With ωB97M-V//ωB97X-D3(BJ), we obtain for the gas-phase dissociative electron attachment e⁻ + AcOnBu → nBu + OAc⁻ (parent molecule: butyl acetate) (remark: not checked against measurements) a minimum energy thermochemically required for the reaction at 0 K of 0.63 eV.

With B2GP-PLYP-D3(BJ)//ωB97X-D3(BJ), we obtain for the process ClNO₂(g) + e⁻ → ClNO(g) + O⁺(g) + 2e⁻ (remark: not checked against measurements) a minimum energy thermochemically required for the reaction at 0 K of 16.61 eV.

With CCSD(T)//ωB97X-D3(BJ), we obtain for the gas-phase dissociative ionization e⁻ + InMe(OiPr) → In(OiPr) + CH3⁺ + 2 e⁻ (remark: not checked against measurements) a minimum energy thermochemically required for the reaction at 0 K of 10.40 eV.

Calculations on the gas-phase dissociative ionization e⁻ + YMe2(OH) → YMe2⁺ + OH + 2 e⁻ with CCSD(T)//ωB97X-D3(BJ) (remark: not checked against measurements) yield a minimum energy thermochemically required for the reaction at 0 K of 11.31 eV.

With r²SCAN-D4//ωB97X-D3(BJ), we obtain for the gas-phase dissociative electron attachment e⁻ + TiCp2Me → TiCpMe⁻ + Cp (remark: not checked against measurements; a ground state's spin is unsure) a minimum energy thermochemically required for the reaction at 0 K of 3.48 eV.

With PBE0-D3(BJ)//ωB97X-D3(BJ), we obtain for the gas-phase DEA reaction SiF₂Cl₂ + e⁻ → SiF₂Cl⁻ + Cl (remark: not checked against measurements) a minimum energy thermochemically required for the reaction at 0 K of 2.28 eV.

With r²SCAN-D4//ωB97X-D3(BJ), we obtain for the gas-phase dissociative electron attachment e⁻ + Mo(NtBu)Cl → Mo(NtBu) + Cl⁻ (remark: not checked against measurements; a ground state's spin is unsure) a minimum energy thermochemically required for the reaction at 0 K of 1.89 eV.

Calculations on the gas-phase dissociative ionization e⁻ + Ru(CO)4(SMe2) → Ru(CO)3(SMe2) + CO⁺ + 2 e⁻ with PBE0-D3(BJ)//ωB97X-D3(BJ) (remark: not checked against measurements) yield a minimum energy thermochemically required for the reaction at 0 K of 15.28 eV.

With ωB97M-V//ωB97X-D3(BJ), we obtain for the gas-phase ion-pair formation e⁻ + WCl2(OH) → WCl(OH)⁺ + Cl⁻ + e⁻ (remark: not checked against measurements) a minimum energy thermochemically required for the reaction at 0 K of 8.25 eV.

Calculations on the gas-phase dissociative electron attachment e⁻ + SiH2(NiPr2) → SiH(NiPr2) + H⁻ with ωB97M-V//ωB97X-D3(BJ) (remark: not checked against measurements) yield a minimum energy thermochemically required for the reaction at 0 K of 1.27 eV.

Calculations on the gas-phase ion-pair formation e⁻ + ScCl2(SMe) → ScCl2⁺ + SMe⁻ + e⁻ with ωB97M-V//ωB97X-D3(BJ) (remark: not checked against measurements) yield a minimum energy thermochemically required for the reaction at 0 K of 8.98 eV.

With PBE0-D3(BJ)//ωB97X-D3(BJ), we obtain for the reaction MoOF₄(g) + e⁻ → MoOF₃(g) + F⁻(g) (remark: not checked against measurements) a minimum energy thermochemically required for the reaction at 0 K of 1.07 eV.

Calculations on the gas-phase dissociative ionization e⁻ + AlCl2(NHMe) → AlCl(NHMe) + Cl⁺ + 2 e⁻ with r²SCAN-D4//ωB97X-D3(BJ) (remark: not checked against measurements) yield a minimum energy thermochemically required for the reaction at 0 K of 18.03 eV.

Calculations on the gas-phase ion-pair formation e⁻ + PMe2(iPr) → PMe2⁻ + iPr⁺ + e⁻ with r²SCAN-D4//ωB97X-D3(BJ) (remark: not checked against measurements) yield a minimum energy thermochemically required for the reaction at 0 K of 9.52 eV.

With r²SCAN-D4//ωB97X-D3(BJ), we obtain for the gas-phase dissociative electron attachment e⁻ + NClBr2 → NBr2⁻ (as loosely held pieces) + Cl (remark: not checked against measurements) a minimum energy thermochemically required for the reaction at 0 K of -0.89 eV.

Calculations on the gas-phase ion-pair formation e⁻ + Si(nPr)(OMe) → Si(OMe)⁺ + nPr⁻ + e⁻ with B2GP-PLYP-D3(BJ)//ωB97X-D3(BJ) (remark: not checked against measurements) yield a minimum energy thermochemically required for the reaction at 0 K of 9.18 eV.

With ωB97M-V//ωB97X-D3(BJ), we obtain for the ionizing electron–molecule collision e + Co(CO) → CO + Co⁺ + 2e in the gas phase (remark: not checked against measurements; unsure, as CCSD(T) disagrees; spin-contaminated) a minimum energy thermochemically required for the reaction at 0 K of 8.25 eV.

With CCSD(T)//ωB97X-D3(BJ), we obtain for the process MgBr(OH)(g) + e⁻ → Mg(OH)(g) + Br⁺(g) + 2e⁻ (remark: not checked against measurements) a minimum energy thermochemically required for the reaction at 0 K of 15.85 eV.

Calculations on the gas-phase DI channel e⁻ + C₂F₅Cl → 2e⁻ + CF₂ClCF₂⁺ + F (parent molecule: chloropentafluoroethane) with ωB97M-V//ωB97X-D3(BJ) yield a minimum energy thermochemically required for the reaction at 0 K of 14.17 eV.

With ωB97M-V//ωB97X-D3(BJ), we obtain for the gas-phase dissociative ionization e⁻ + HfEt(NMe2)3 → Hf(NMe2)3 + C2H5⁺ + 2 e⁻ (remark: not checked against measurements) a minimum energy thermochemically required for the reaction at 0 K of 11.29 eV.

Calculations on the gas-phase dissociative ionization e⁻ + SiH2(NEtMe) → SiH2 + NEtMe⁺ (rearranged) + 2 e⁻ with r²SCAN-D4//ωB97X-D3(BJ) (remark: not checked against measurements) yield a minimum energy thermochemically required for the reaction at 0 K of 8.43 eV.

With CCSD(T)//ωB97X-D3(BJ), we obtain for the gas-phase dissociative electron attachment e⁻ + InH(OMe)2 → In(OMe)2 + H⁻ (remark: not checked against measurements) a minimum energy thermochemically required for the reaction at 0 K of 2.20 eV.

Calculations on the gas-phase dissociative ionization e⁻ + Ru(NH2)2 → Ru(NH2) + NH2⁺ + 2 e⁻ with B2GP-PLYP-D3(BJ)//ωB97X-D3(BJ) (remark: not checked against measurements; a ground state's spin is unsure) yield a minimum energy thermochemically required for the reaction at 0 K of 14.25 eV.

With PBE0-D3(BJ)//ωB97X-D3(BJ), we obtain for the gas-phase dissociative ionization e⁻ + GaHMe2 → GaMe2 + H⁺ + 2 e⁻ (remark: not checked against measurements) a minimum energy thermochemically required for the reaction at 0 K of 16.92 eV.

With CCSD(T)//ωB97X-D3(BJ), we obtain for the gas-phase dissociative electron attachment e⁻ + BF → B⁻ + F (remark: not checked against measurements) a minimum energy thermochemically required for the reaction at 0 K of 7.50 eV.

With PBE0-D3(BJ)//ωB97X-D3(BJ), we obtain for the gas-phase dissociative ionization e⁻ + TaH2 → TaH + H⁺ + 2 e⁻ (remark: not checked against measurements; a ground state's spin is unsure) a minimum energy thermochemically required for the reaction at 0 K of 16.59 eV.

Calculations on the gas-phase dissociative electron attachment e⁻ + GeH3(SMe) → GeH2(SMe)⁻ + H with B2GP-PLYP-D3(BJ)//ωB97X-D3(BJ) (remark: not checked against measurements) yield a minimum energy thermochemically required for the reaction at 0 K of 1.44 eV.

With r²SCAN-D4//ωB97X-D3(BJ), we obtain for the gas-phase ion-pair formation e⁻ + AlHPh → AlH⁺ + Ph⁻ + e⁻ (remark: not checked against measurements) a minimum energy thermochemically required for the reaction at 0 K of 9.67 eV.

With B2GP-PLYP-D3(BJ)//ωB97X-D3(BJ), we obtain for the gas-phase dissociative electron attachment e⁻ + n-C3F7I → n-C3F7 + I⁻ (parent molecule: heptafluoro-1-iodopropane) (remark: not checked against measurements) a minimum energy thermochemically required for the reaction at 0 K of -0.81 eV.

Calculations on the gas-phase dissociative ionization e⁻ + ZnEtCl → ZnCl + C2H5⁺ + 2 e⁻ with PBE0-D3(BJ)//ωB97X-D3(BJ) (remark: not checked against measurements) yield a minimum energy thermochemically required for the reaction at 0 K of 10.98 eV.

With CCSD(T)//ωB97X-D3(BJ), we obtain for the gas-phase dissociative electron attachment e⁻ + Ni(CO)(CNMe) → Ni(CO)⁻ + CNMe (CNMe: methyl isocyanide) (remark: not checked against measurements; some of this molecule's thresholds have a large triples correction) a minimum energy thermochemically required for the reaction at 0 K of 1.45 eV.

Calculations on gas-phase dissociative attachment (e + Mo(PF₃)₅ → PF₃ + Mo(PF₃)₄⁻) with PBE0-D3(BJ)//ωB97X-D3(BJ) (remark: not checked against measurements) yield a minimum energy thermochemically required for the reaction at 0 K of -0.57 eV.